Simulation summary

* Hf(CH3OH)(MeCp)2(NH2) adsorbed on Hf/N-terminated HfN(100): rev-vdW-DF2 (remark: some starts fell apart, so it may be short-lived) shortest bond from adsorbate Hf to surface N 2.27 Å, shortest bond from adsorbate Hf to surface Hf 3.23 Å, shortest bond from adsorbate C to surface Hf 2.58 Å, shortest bond from adsorbate H to surface Hf 2.31 Å, shortest bond from adsorbate O to surface Hf 2.41 Å, shortest bond from adsorbate N to surface Hf 2.25 Å